Calculated properties

r2SCAN+rVV10 with HSE06 band edges predicts that the KCl(100)/NbRuSb(100) interface has a hole barrier from KCl into NbRuSb of -4.60 eV and an electron barrier from NbRuSb into KCl of 1.00 eV.